hybrid DFT (HSE06) predicts that C4H5N3BrCl in P-1, #2 has a calculated minimum direct energy gap of 3.38 eV and a calculated band gap in the presence of spin-orbit coupling of 3.35 eV.

r2SCAN+U gives Fe3CrV2(PO4)6 in P1, #1 a calculated minimum direct energy gap of 1.62 eV.

hybrid DFT (HSE06) gives C12H8Cu3N14O6 in P-1, #2 a calculated minimum direct energy gap of 3.18 eV.

hybrid DFT (HSE06) predicts that RbHgRu2O8 in C2/m, #12 has a calculated minimum direct energy gap of 0.55 eV.

r2SCAN+U+rVV10 predicts that MnNbOF5·4H2O in P21, #4 has a calculated minimum direct energy gap of 2.37 eV.

DFT (r2SCAN) gives CsFeIO6 in P312, #149 a calculated minimum direct energy gap of 0.17 eV and a calculated band gap in the presence of spin-orbit coupling of 0.17 eV.

hybrid DFT (HSE06) gives C8H11N3O3S in P-1, #2 a calculated minimum direct energy gap of 4.76 eV and a calculated band gap in the presence of spin-orbit coupling of 4.72 eV.

hybrid DFT (HSE06) gives NiGeO3 in R-3, #148 a calculated minimum direct energy gap of 4.87 eV.

hybrid DFT (HSE06) predicts that PdIrF6 in R-3, #148 has a calculated minimum direct energy gap of 2.04 eV.

hybrid DFT (HSE06) predicts that RbScW2O8 in P-3m1, #164 has a calculated minimum direct energy gap of 5.82 eV, a calculated band gap in the presence of spin-orbit coupling of 5.70 eV and a calculated E_g^dir (with SOC) of 5.77 eV.

hybrid DFT (HSE06) gives Li4PdCrO6 in C2, #5 a calculated minimum direct energy gap of 2.44 eV.

hybrid DFT (HSE06) gives C18H12Cl4 in P21/c, #14 a calculated minimum direct energy gap of 2.29 eV and a calculated band gap in the presence of spin-orbit coupling of 2.29 eV.

r2SCAN+rVV10 gives GeN4H10F6 in P21/c, #14 a calculated minimum direct energy gap of 5.69 eV.

r2SCAN+rVV10 gives KNa2PuBr6 in R3, #146 a calculated minimum direct energy gap of 1.11 eV and a calculated band gap in the presence of spin-orbit coupling of 0.96 eV.

hybrid DFT (HSE06) gives KHgNiCl6 in C2, #5 a calculated minimum direct energy gap of 0.66 eV and a calculated band gap in the presence of spin-orbit coupling of 0.56 eV.

hybrid DFT (HSE06) gives Cs3Co(NO2)6 in Fm-3, #202 a calculated minimum direct energy gap of 4.53 eV and a calculated band gap in the presence of spin-orbit coupling of 4.52 eV.